Computed values

Ti [P63/mmc], Mg on Ti's site at the top of the slip by 1/3[-12-10] on (10-10)
functional: PBEsol on r2SCAN geometries
remark: not checked against measurements
segregation energy at the site closest to the fault plane (negative = bound): -0.072 eV
E_seg at the near-fault site favoured by r2SCAN but not by this method, negative for binding: -0.042 eV